Computed values

tetragonal Al4SnSb2Se (102) in I-42m / r²SCAN+rVV10 / VBM depth below vacuum 5.0 eV